{"compound": "Cr₃FeTb₄O₁₂", "space_group": "P2₁/c", "method": "r2SCAN+rVV10", "remark": "without scattering by spins", "BTE-calculated LTC along the a axis at 300 K using r2SCAN [W/(m·K)]": 7.22, "lattice thermal conductivity along the b axis at 300 K (BTE, r2SCAN) [W/(m·K)]": 7.93, "lattice contribution to the c-axis thermal conductivity at 300 K from Boltzmann transport theory at the r2SCAN level [W/(m·K)]": 6.99, "isotropic average of the lattice thermal conductivity tensor at 300 K without isotopic disorder (phonon Boltzmann equation, r2SCAN meta-GGA) [W/(m·K)]": 7.39, "phonon thermal conductivity κph in the direction where it is highest, from the Boltzmann equation with r2SCAN at 300 K [W/(m·K)]": 7.93}
{"compound": "B₃ON₂F", "space_group": "P2₁2₁2₁", "method": "r2SCAN+rVV10", "computed energy gap [eV]": 5.12}
{"compound": "Li3MgHf8Zr4N16", "space_group": "Fmm2", "method": "r²SCAN", "density ρ [g/cm^3]": 9.35, "decomposition energy (negative if stable) [meV/atom]": 20, "cohesive energy (E_coh) [eV/atom]": 6.70, "total density of states (TDOS) at EF [per eV per atom]": 0.15}
{"compound": "ordered Cd₀.₅Zn₀.₅P₂", "space_group": "Pc", "method": "HSEsol", "heat of formation [eV/atom]": -0.23}